According to rev-vdW-DF2, the band of the rock of SiH3 bonded to Si (4 modes per cell) at the reacting site after the step Si2H6(g) → SiH3* + SiH3* (at an adatom and the nearest rest atom (bare Si and bare Si)) on clean Si(111)-2×2 with adatoms (1.5 nm² cell) (remark: not checked against measurements; the product may have lower forms) has an absolute IR intensity A per cell (E-field perpendicular to the surface) of 0.0 km/mol.
According to r2SCAN+rVV10, the band of the bend of OH bonded to Si (the highest in wavenumber of 3 such; one mode per cell) at the reacting site after the step O-H* + O-MoOCl3* → (O)2MoOCl2* + HCl (earlier: MoOCl4 binds at O-H and loses Cl as HCl) on amorphous SiO2 with a surface OH density of 4.1 nm⁻² (slab model with a cell area of 1.5 nm²) (remark: not checked against measurements; one small patch, and a learned potential made the glass; the product may have lower forms) has an absolute IR intensity A per cell (E-field perpendicular to the surface) of 0.9 km/mol.
At the rev-vdW-DF2 level, the band of the bend of OH bonded to Ga and In (mixed with the Si-O stretch of OH bonded to Si; the lower in wavenumber of 2 such; one mode per cell) at the reacting site after the step O-SiH3* + H2O → O-SiH2(OH)* + H2 (earlier: SiH3(NiPr2) binds at O-H and loses NiPr2 as HNiPr2) on amorphous InGaZnO4 with a surface OH density of 6.9 nm⁻² (slab model with a cell area of 1.2 nm²) (remark: not checked against measurements; one small patch, and a learned potential made the glass; the product may have lower forms) shows an absolute IR intensity A per cell (E-field perpendicular to the surface) of 0.0 km/mol.
According to DFT (PBEsol), the band of the skeletal bend at S bonded to C and three O (mixed with the bend of OH bonded to two Hf; the higher in wavenumber of 2 such; 4 modes per cell) at the reacting site after the step OH* + MeSO3H → O3SMe* + H2O on hydroxylated monoclinic HfO2(-111), with 2.3 terminal OH and 2.3 bridging OH per nm² (1.3 nm² cell) (remark: not checked against measurements; the product may have lower forms; rough, from few k-points) has a total in-plane IR intensity per cell (both components added) of 150 km/mol.
According to DFT (PBEsol), the band of the skeletal bend at C bonded to O and W (mixed with the skeletal bend at W bonded to five C and four Ru; the higher in wavenumber of 2 such; 5 modes per cell) at the reacting site after the step W(CO)6 → W(CO)5* + CO* on clean Ru(0001) surface (slab model with a cell area of 1.0 nm²) (remark: not checked against measurements; the product may have lower forms) has an absolute IR intensity A per cell (E-field perpendicular to the surface) of 16 km/mol.
At the r2SCAN+rVV10 level, the band of the C-H stretch of CH bonded to two C and two Mo (the higher in wavenumber of 2 such; one mode per cell) at the reacting site after the step C5H5* → C5H4* + H* (earlier: Cp is adsorbed alone) on clean Mo(110) surface (slab model with a cell area of 1.1 nm²) (remark: not checked against measurements; the product may have lower forms) shows an absolute IR intensity A per cell (E-field perpendicular to the surface) of 0.0 km/mol.
According to r2SCAN+rVV10, the band of the Si-N stretch of NH2 bonded to Hf and Si (mixed with the wag of NH2 bonded to Si; 2 modes per cell) at the reacting site after the step N-H* + Hf(NMe2)4 → N-Hf(NMe2)3* + HNMe2 on β-Si3N4(10-10) with 4.5 NH2 and 4.5 NH per nm² (1.3 nm² cell) (remark: not checked against measurements; the product may have lower forms) has an absolute IR intensity A per cell (E-field perpendicular to the surface) of 46 km/mol.